{"formula": "PtSiY", "sg": "Pnma, orthorhombic", "xc": "r2SCAN", "avg. Im ε_inter for λ from 800 to 2500 nm": 21}